{"formula": "(001)-oriented MnP-type NiSi surface", "case": "slab thickness = 5.6 Å", "xc": "LDA", "remark": "doubtful: it includes the strain energy of another functional's geometry", "surface energy per unit area [J/m2]": 2.31}
{"formula": "ordered CdCl1.5Br0.5", "sg": "P3m1", "case": "O incorporated on the Br sublattice, 1 out of 4", "xc": "r²SCAN+D3(BJ)", "remark": "doubtful: it includes the strain energy of another functional's geometry", "ΔE_sub [eV]": 1.85}
{"formula": "KLi4TaO5", "sg": "P-1", "xc": "GGA-PBEsol", "remark": "doubtful", "electron effective mass [m0]": 3.84}
{"formula": "(11-20)-oriented IrPtAu2 surface", "sg": "P-6m2", "case": "slab thickness = 8.3 Å", "xc": "LDA", "E_vac − EF [eV]": 5.44}
{"formula": "ordered In0.25Al0.125Ga0.625", "sg": "Fmmm", "xc": "LDA", "electronic DOS in a window of about ±0.4 eV centered on the Fermi energy [states/eV per atom]": 0.414}
{"formula": "BiSb3Se3Te3", "sg": "Cm", "case": "two-dimensional crystal, 2L", "xc": "HSE", "computed smallest valence-to-conduction band gap at the same k-point [eV]": 0.628}
{"formula": "HfSiO4", "sg": "Cmmm", "case": "(010) surface, 13.1 Å film", "xc": "GGA-PBEsol", "ionization energy [eV]": 7.19}
{"formula": "InGaAlAs3", "sg": "P3m1", "case": "neutral As antisite on the In site, 24-atom simulation cell, with respect to the elemental phases", "xc": "r²SCAN", "remark": "doubtful: it includes the strain energy of another functional's geometry", "formation enthalpy [eV]": 1.91}
{"formula": "Lu2O3", "case": "film with its surfaces parallel to the (0001) planes, film thickness ~12 Å", "xc": "HSE", "ionization energy [eV]": 7.68}
{"formula": "Ge3Si3N8", "sg": "P-6", "case": "S substituting for N (next to 3 Si), 1 in 16", "xc": "LAK", "remark": "doubtful: it includes the strain energy of another functional's geometry", "ΔE_sub [eV]": 5.19}
{"formula": "Ga2AlAs3", "sg": "Cmc21", "case": "(110) surface, 11.8 Å film", "xc": "HSE06@PBE", "ionization energy [eV]": 5.49}
{"formula": "GaAl", "sg": "C2/m", "xc": "GGA-PBEsol", "lattice constant a [Å]": 9.694, "unit-cell parameter b [Å]": 2.939, "lattice constant c [Å]": 4.858, "mass per unit volume [g/cc]": 4.739, "mean nearest-neighbor separation [Å]": 2.832, "β (conventional cell) [degrees]": 101.7}